compound  space group  method  lowest optical phonon at the zone centre (negative if imaginary) [cm⁻¹]
CoPdNi₂  R3m  EAM (force field)  70.07
CaNi₂In₂  I4/mmm  PBEsol  100.1
Ru₃Ga₂Al  Cmmm  PBEsol  83.03
TaIr₂Ga  I4/mmm  PBEsol  111.5
ZrTa₂Fe₃  P4/mmm  EAM (force field)  81.50
MgAg2Cu  Fm-3m  EAM (force field)  116.4
CsThS₂F  P2₁/m  PBEsol  26.41
Sr3Ga4  Immm  PBEsol  55.97
MgZr₄Zn  P4/mmm  SevenNet-l3i5 (machine-learned potential)  65.89
Zn₂VO₄  C2/m  PET-OMat-S (machine-learned potential)  78.83
InGeS3  P-31m  PBEsol+D3(BJ)  48.34
Mg₂Sn₂GeO₈  C2/m  PBEsol  72.80
Hf₃RhCu₂  P4/mmm  PET-OMAD-S (machine-learned potential)  59.45
Sc₂HfB₆  P6/mmm  MACE-MPA-0 (machine-learned potential)  188.7
Co4PtNi8  C2/m  SevenNet-0 (machine-learned potential)  68.70
BaPdAlSi₂  I-4m2  PBEsol  69.97